{"compound": "hexagonal Na2InSn", "space_group": "P-6m2, #187", "method": "r2SCAN+rVV10", "width of the spectral range with hyperbolic behavior [eV]": 0.05, "C* (CIE L*C*h)": 9, "CIE L*": 75, "colour coordinate a*": -1, "b* value": -9, "plasma energy (minimum over polarisation directions) [eV]": 1.53}